{"formula": "InGaZnO4", "sg": "#10", "case": "W(In) center, Ga and Zn ordered in rows, charge +2, spin 1/2, on the In site with 6 O at a mean 2.19 Å, about Ci symmetry, nucleus: In with 6 O at 2.13 to 2.29 Å, 3.35 Å from the atom with the most spin, mean of 2 alike", "xc": "HSE06", "remark": "sensitive to the k-mesh", "CQ(¹¹⁵In) [MHz]": 165, "EFG asymmetry parameter η": 0.45, "spin density integrated over the atom's Voronoi cell [electrons]": 0.016, "PAW-sphere s spin population of the atom [electrons]": 0.013, "p contribution to the site's PAW-sphere spin magnetisation [electrons]": 0.005, "d-projected spin magnetization within the atom's PAW sphere [electrons]": 0.001}
{"formula": "bixbyite In2O3", "sg": "Ia-3", "case": "Ti on In's site next to interstitial O, charge +2, spin 1/2, on the In site with 6 O at a mean 2.19 Å, about C1 symmetry, nucleus: In with 6 O at 2.10 to 2.31 Å, 4.52 Å from the atom with the most spin", "xc": "r2SCAN on HSE06 geometries", "CQ(¹¹⁵In) [MHz]": 193, "spin density integrated over the atom's Voronoi cell [electrons]": -0.001}